Simulation summary

Crystal, Symmetry, Case, Method, Theoretical band gap [eV]
(100)-oriented ordered SnS0.5Se0.5 surface, Pmn2_1, 4.1 Å thick film, r²SCAN, 1.11
(100)-oriented Mn2NiSi surface, I-4m2, 5.4 Å thick film, PW91, 0.00
(010)-oriented AgAl3 surface, C2/m, 7.4 Å thick film, PW91, 0.00
BaCa3Bi4S8F4, -, sheet, HSE06@PBE, 1.18
aluminum oxychloride, Pmmn, "atomically thin sheet, 1L nanosheet", HSE06@PBE, 7.37
(110)-oriented HP3-silicon disulfide surface, -, 7.6 Å thick film, GGA-PBE, 2.31
ordered Ga0.5Al0.5P0.5Sb0.5, P3m1, -, PBE+D3(BJ), 0.29
ordered Cd0.5Hg0.5Se0.5Te0.5, R3m, -, HSE06+D3(BJ), 0.17